Calculated properties

Task: estimate the rev-vdW-DF2 result for CH3C(C)C(CC)CHCHCC(ads) on Ru(0001).
Answer: shortest bond from adsorbate C to surface Ru 1.97 Å and longest C-C bond length within the adsorbate 1.51 Å